First-principles data

Compound; Case; Method; Remark; Trap energy ET − Ev in Al0.25Ga0.75N band-edge reference, vertical transition +2 → +1 [eV]; Lattice relaxation energy following the vertical +2 → +1 transition [eV]; Offset ΔQ of the potential energy minima in the configuration coordinate diagram, +2/+1 [amu^½ Å]
Ga at the Si site near the SiO2-on-Al0.25Ga0.75N polar-face interfaces; 5.8 Å into the amorphous SiO2 from interface 2, the N face, (000-1), of Al0.25Ga0.75N against SiO2, at a site bonded to 4 O; hybrid DFT (HSE06); "one site in one model; includes a wider rearrangement of the stack; involves a charge at which the stack's own anions bond to each other; not converged with the cell's size; this method missed its lab check; includes rebonding"; 2.58; 1.99; 18.0